First-principles data

At the r2SCAN+rVV10 level, the reaction Si-O + CH3OH → Si-OCH3 + H-O of one molecule with one Si-O bond in amorphous SiOCN with 11 at.% H (Si40O40N18C10H14 model) (attack on Si bonded to 3 O and 1 C, cleaving one typical 1.6 Å bond to O that bridges 2 Si at 120°) (remark: this method missed its lab check on reaction energies; the glass is a bond-switching model; other bonds change too; the attacked bond doesn't fully break) shows a change in Gibbs free energy on reaction at 1 bar per gaseous species and 25 °C of 2.34 eV, a change in Gibbs free energy on reaction at 1 bar per gaseous species and 400 °C of 3.07 eV and a change in Gibbs free energy on reaction at 1 bar per gaseous species and 900 °C of 3.99 eV. According to r2SCAN+rVV10, the reaction Si-O + HBr → Si-Br + H-O of one molecule with one Si-O bond in non-crystalline Si4O5N2 (attack on Si bonded to 3 O and 1 N, cleaving one typical 1.61 Å bond to O that bridges 2 Si at 149°) (remark: this method missed its lab check on reaction energies; a learned potential made the glass; the attacked bond doesn't fully break) has a change in Gibbs free energy on reaction at 1 bar per gaseous species and 25 °C of 2.54 eV, a change in Gibbs free energy on reaction at 1 bar per gaseous species and 400 °C of 3.15 eV and a change in Gibbs free energy on reaction at 1 bar per gaseous species and 900 °C of 3.95 eV. According to r2SCAN+rVV10, the reaction Ti-O + NH3 → Ti-NH2 + H-O of one molecule with one Ti-O bond in non-crystalline SrTiO3 (for one 1.77 Å Ti–O bond chosen for a low-energy transition state, attacked Ti bonded to 5 O, leaving O bonded to 1 Ti and 3 Sr at 91°, 100° and 147° to that bond) (remark: this method missed its lab check on reaction energies; a learned potential made the glass; other bonds change too; the search is unsure in glasses with a metal; the attacked bond doesn't fully break) has a change in Gibbs free energy on reaction at 1 bar per gaseous species and 25 °C of 0.59 eV, a change in Gibbs free energy on reaction at 1 bar per gaseous species and 400 °C of 1.23 eV and a change in Gibbs free energy on reaction at 1 bar per gaseous species and 900 °C of 2.03 eV. At the r2SCAN+rVV10 level, the reaction Si-O + HBr → Si-Br + H-O of one molecule with one Si-O bond in non-crystalline La2Si2O7 (for cleavage of one typical Si–O bond of length 1.63 Å, Si center bound to 4 O, departing O bound to 1 Si and 2 La, angles at O of 103° and 134° to the bond) (remark: this method missed its lab check on reaction energies; a learned potential made the glass; other bonds change too; the search is unsure in glasses with a metal; the molecule splits at another bond first) shows a change in Gibbs free energy on reaction at 1 bar per gaseous species and 25 °C of 1.44 eV, a change in Gibbs free energy on reaction at 1 bar per gaseous species and 400 °C of 2.01 eV and a change in Gibbs free energy on reaction at 1 bar per gaseous species and 900 °C of 2.72 eV.